Calculated properties

* F–Y pair (3-fold coordinated F) in 2-nm-thick HfO2 on top of 1.15-nm-thick SiO2 with a dipole potential step of +0.2 V: HSE06 trap levels in a Markov noise model with charge-sheet steps log10 of the random telegraph noise in µV 1.94
* Y3Ni2PdIn3 (space group No. 189), H at an interstitial site: r²SCAN interstitial hydrogen binding energy 0.86 eV, volume change on inserting one H atom 1.9 Å³, change in total magnetic moment of the cell on adding one H atom 0.00 μB